First-principles data

## CrSiS₃ (R3̄)
r2SCAN+rVV10 results
energy of formation: -0.84 eV/atom

## SrY₂Si₃O₁₀ (P1̄)
r2SCAN+rVV10 results
shear modulus: 50 GPa
Young's modulus: 126 GPa

## Au2BiSb3 (R-3)
DFT (r2SCAN) results
net moment: 0.00 μB/atom

## Sn₃Te₄ (R3̄m)
r2SCAN+rVV10 results
net moment: 0.00 μB/atom